DFT results

Compound, Symmetry, System, Method, Remark, Result
"fcc Pt(111)/orthorhombic MoP₂(010) stack, coincidence cell 2", -, -, r2SCAN+rVV10, -, work of separation 2.92 J/m²; shortest distance across 2.22 Å; contact potential 0.956 eV
Nb(110) on YTaO₄(010), -, -, r2SCAN+rVV10, -, spacing 1.59 Å
bcc W(110) on rhombohedral LaAlO₃(101̄4), -, -, r2SCAN+rVV10 with HSE06 band edges, this method failed a lab check: a barrier's change between two metals on one substrate, electron barrier 1.29 eV; hole barrier 3.95 eV
ThTa3Ni2, P6/mmm, "(11-21) surface, no spin", DFT (r2SCAN), -, work function 3.72 eV
Y(0001)/single-layer GaTe junction, -, -, r2SCAN+rVV10, the sheet didn't stay whole, unrelaxed work of separation 2.78 J/m²; spacing 2.38 Å; work function of the contact 3.34 eV; change of vacuum level on adding the sheet 1.23 eV
2H-barium nickelate, "P6₃/mmc, hexagonal", -, DFT (r2SCAN), -, bulk modulus 99 GPa
F-43m InAs(110) on R-3m Tl2O(0001), -, -, r2SCAN+rVV10 with HSE06 band edges, -, valence offset (film less substrate) 0.265 eV; conduction offset (film less substrate) -0.408 eV
cubic Ir(111)/trigonal CaMg₂N₂(0001) stack, -, -, r2SCAN+rVV10, this method failed a lab check: work of separation, work of separation 1.84 J/m²
"InAlP (In content 43.75%)/AlPSb (Sb content 31.25%) interface, strained to GaAs (001)", -, -, HSE06+SOC, -, electron barrier from the first layer into the second -0.0757 eV; hole barrier from the first layer into the second -0.676 eV; calculated first layer's gap 2.18 eV; calculated second layer's gap 1.42 eV
rhombohedral BaSnF₆(011̄2)/cubic ZrO₂(110) stack, -, -, r2SCAN+rVV10, -, work of separation 1.56 J/m²; shortest distance across 1.95 Å; interface dipole 0.891 eV
Fm-3m YN(100) on Ia-3 In2O3(100), -, -, r2SCAN+rVV10, -, shortest distance across 2.10 Å
cubic NbC(100)/cubic TaC(100) stack, -, -, r2SCAN+rVV10, -, work of separation 3.77 J/m²; shortest distance across 2.23 Å; contact potential 0.0890 eV
W(110) on HfSiO₄(101), -, -, r2SCAN+rVV10, -, spacing 2.20 Å
fluorite CaF₂(111)/tetragonal PtS(101) stack, -, -, r2SCAN+rVV10, -, work of separation 0.759 J/m²; shortest distance across 2.04 Å; interface dipole -0.914 eV
MoTeS/WSSe heterobilayer, -, -, r2SCAN+rVV10 with HSE06 band edges, this method failed a lab check: barrier for holes, hole barrier from the lower sheet into the upper 0.950 eV
TiN(001) on NaTaO₃(001), -, -, r2SCAN+rVV10, -, spacing 1.80 Å
rhombohedral Ca₂AsI(0001) on a cubic BeS(110) substrate, -, -, r2SCAN+rVV10 with HSE06 band edges, -, valence offset (film less substrate) 1.30 eV; conduction offset (film less substrate) -0.677 eV
"tetragonal MgF₂(110) on a tetragonal HgCdTe₂(100) [zincblende (110)] substrate, coincidence cell 2", -, -, r2SCAN+rVV10 with HSE06 band edges, -, valence offset (film less substrate) -5.63 eV; conduction offset (film less substrate) 3.57 eV
hexagonal ZrTa₂GaC₂, "P6₃/mmc, hexagonal", -, DFT (r2SCAN), -, shear modulus 137 GPa; Young's modulus 339 GPa
"ZnSe/AlAsP (P content 87.5%) interface, strained to GaAs₀.₃₄P₀.₆₆ (110)", -, -, HSE06+SOC, -, hole barrier from the first layer into the second 0.0864 eV; calculated first layer's gap 2.33 eV; calculated second layer's gap 2.16 eV
fcc Cu(111)/monoclinic Sc₂Si₂O₇(110) stack, -, -, r2SCAN+rVV10, -, shortest distance across 2.11 Å; interface dipole 0.853 eV
Zn0.9375Mg0.0625Se/Zn0.75Cd0.25S0.4375Se0.5625 on GaAs(001), -, -, HSE06+SOC, -, electron barrier from the first layer into the second -0.227 eV; hole barrier from the first layer into the second 0.169 eV; calculated first layer's gap 2.37 eV; calculated second layer's gap 2.31 eV
fcc Pt(111)/α-SnWO₄(010) stack, -, -, r2SCAN+rVV10, this method failed a lab check: work of separation, work of separation 1.46 J/m²
tetragonal MgAl₂Te₂O₁₀, "P4₂/mnm, tetragonal", -, DFT (r2SCAN), -, volume 10.1 Å³ per atom